First-principles data

DFT (LDA) run on famatinite-type In3GaAs4 finished: cell volume per atom = 26 Å³ per atom
DFT-PBEsol run on La2Pd2Au3 (C2/m) finished: formation enthalpy = -0.8 eV per atom